Computed values

ThCr2Si2-type PrCo2P2 was studied in r²SCAN, where its C11 equals 281 GPa, its C12 equals 52.4 GPa, its C13 equals 94.6 GPa, its C33 equals 96.9 GPa, its C44 equals 83.5 GPa and its C66 equals 94.4 GPa.